Computed values

formula & symmetry & system & functional & remark & result \\
\hline
fluorine-passivated wurtzite ZnO(10-10) with 11.9 fluorine atoms per nm² & - & ligand transfer F* + SiH2Cl2 → Cl* + SiH2FCl, which hands Cl to a top Zn atom (originally bonded to 4 F and 1 O), 1.34 nm² slab cell & transition-state theory on ωB97M-V//r2SCAN+rVV10 & r2SCAN+rVV10 missed its lab check on barriers; the surface is metastable, as it has a lower form & log10 of the rate of passing over the activation barrier in s⁻¹ per available site, gas reactant at 1 Torr, 150 °C 0.7; log10 of the rate of passing over the activation barrier in s⁻¹ per available site, gas reactant at 1 Torr, 250 °C 0.8; log10 of the rate of passing over the activation barrier in s⁻¹ per available site, gas reactant at 1 Torr, 350 °C 0.8; base-10 logarithm of the forward rate constant in s⁻¹ at 150 °C, with the adsorbed state as the initial state 5.9; base-10 logarithm of the forward rate constant in s⁻¹ at 250 °C, with the adsorbed state as the initial state 7.0; base-10 logarithm of the forward rate constant in s⁻¹ at 350 °C, with the adsorbed state as the initial state 7.7 \\
CO adsorbed on Si-terminated IrSi(011) (axes b < a < c) precovered with 15.3 Si per nm² & - & 1.57 nm² cell & rev-vdW-DF2 & the surface itself rearranges; the layer is metastable & shortest C-Si distance (adsorbate C, surface Si) 1.91 Å; shortest O-Si distance (adsorbate O, surface Si) 1.68 Å; carbon–oxygen bond length in the adsorbate 1.43 Å \\
polar Pca2_1 Hf$_{0.5}$Zr$_{0.5}$O$_2$(001) slab between the Ti faces of two TiN(111) electrodes shorted together & - & 8 cation planes thick, ordered alloy, rock-salt TiN strained to fit the film, single domain, polarization counted from cubic fluorite, with Sn in place of all the outermost cations at its top interface, polarized away from the top interface, planes counted from the interface that the polarization points away from & r2SCAN+rVV10 & not checked against measurements; an interface reacted; the film became distorted at an interface & DOS at the Fermi level in cation layer 1 0.046 per eV per cation; DOS at the Fermi level in cation layer 2 0.0043 per eV per cation; DOS at the Fermi level in cation layer 3 0.00050 per eV per cation; DOS at the Fermi level in cation layer 4 5.9e-05 per eV per cation; DOS at the Fermi level in cation layer 5 0.00018 per eV per cation; DOS at the Fermi level in cation layer 6 0.0040 per eV per cation \\
InGaZnO$_4$ (amorphous) & - & reaction Zn-O + H2S → Zn-SH + H-O of one molecule with one Zn-O bond, post-reaction, one 2.01 Å Zn–O bond taken as typical, attacked Zn bonded to 4 O, leaving O to 2 Zn and 2 In angled at 107°, 118°, 127° from the bond & r2SCAN+rVV10 & a learned potential made the glass; other bonds change too; the molecule falls apart with no barrier & d(Zn–O) between the attacked and leaving atoms 4.11 Å; Zn···S separation of the attacked centre and the guest molecule's S 2.29 Å; internuclear distance r from the transferred H to the S of the attacking molecule 2.30 Å; r(leaving O···transferred H) 0.97 Å \\
inward diffusion of S at the Al-terminated Al3Ti(110) surface & - & 1.4 S atoms/nm², from its most stable site on the surface to that 2.15 to 5 Å deep & rev-vdW-DF2 + harmonic transition-state theory & not checked against measurements; the saddle leads to a state with a displaced host atom & log₁₀(k/s⁻¹) at 200 °C -36.9; log₁₀(k/s⁻¹) at 300 °C -28.2; log₁₀(k/s⁻¹) at 400 °C -22.2 \\
a single W adatom on Cu(111) with W in a quarter of its top layer & - & - & DFT-PBEsol & the same calculation in r2SCAN+rVV10 missed its lab check on metal adatoms; the adatom is metastable, as it's lower once it enters or rearranges the surface; the adatom is partly embedded, or the surface buckles under it; the added element's arrangement is assumed & adatom adsorption energy, E$_{ads}$ = E(slab+atom) − E(slab) − E(atom) -6.317 eV \\
clean Ru(0001) surface & - & band of the symmetric C-H stretch of CH2 bonded to C and three Ru (one mode per cell) at the reacting site after the step ZnEt* → Zn* + Et* (earlier: ZnEt2 dissociates at its bond to Et), 1.0 nm² per periodic cell & rev-vdW-DF2 & such values missed their lab check in r2SCAN+rVV10; the product may have lower forms & wave number (harmonic) 2307 cm⁻¹ \\
ZrSi2 & Cmcm & randomly placed Si atoms on Zr sites, 5.9 per 100 lattice sites, or 18% of the Zr sites & DFT-PBEsol & many defects may have changed form on relaxing; not fully relaxed & N(E$_F$) 0.26 states/(eV atom) \\